First-principles data

r2SCAN run on magnesium vanadium molybdenum nitride (MgVMo3N6) (P-6c2, no. 188), (11-22)-oriented surface finished: E_vac − EF = 4.46 eV
r2SCAN run on barium tin iridium oxide (Ba4SnIr2O12) (R-3m, no. 166) finished: spin-spiral stabilization energy relative to the most stable collinear configuration = 2.0 meV per magnetic atom, magnitude of the spin-spiral wave vector q = 193 ° per nm, modulation period of the spiral spin structure = 19 Å, deviation from collinearity of the nearest mutually rotated spins in the spin spiral = 69 deg
r2SCAN run on gallium zirconium oxide (Ga2ZrO5) (C2/c, no. 15) finished: average volume per atom = 12.5 Å³/atom
HSE06 run on Li12AgTi5Si6O29 (P4mm, no. 99) finished: average volume per atom = 10.4 Å³/atom